First-principles data

Within PBE, an indium-on-titanium substitution (In_{Ti}) in CsCl-type TiZn (1/16 substitution) is found to have an a-axis lattice constant of 3.158 angstrom, a mean dopant-site bond length (CN = 8) of 2.797 angstrom and a ΔV_atom/V_atom of 1.214 %.
Ge substituting for Si (next to 2 Ni and 4 Pt) in Pt3NiSi4 [Pm] (1 in 16) was studied in PBEsol, where its a-axis lattice constant equals 5.436 angstrom, its unit-cell parameter b equals 3.562 angstrom, its cell length c equals 5.875 angstrom, its mean dopant-site bond length (CN = 6) equals 2.511 angstrom and its ΔV_atom/V_atom equals 0.579 %.